First-principles data

inverse perovskite La3InN; rSCAN; computed bandgap 0.00 eV
anti-CdI2-type Ta2C; GGA-PBEsol; c33 526.2 GPa; c44 138.9 GPa; Poisson's ratio (Voigt–Reuss–Hill average) 0.267; longitudinal wave speed cL in a polycrystal 5.581 km s⁻¹; polycrystalline shear wave velocity 3.147 km s⁻¹; Debye temperature from elastic wave velocities 436.7 K